DFT results

With PBEsol, we obtain for adsorbed atomic O on the (111) surface of Al (Fm-3m) (unreconstructed, with the B step (close-packed, with a triangular microfacet), on the vicinal (332) surface with terraces 13.1 Å wide, one O per 8.5 Å of step, with O at the step, bonded to 2 Al of the step's edge and 1 Al of the step's foot) (remark: not checked against measurements) an energy relative to its best terrace site of 0.08 eV.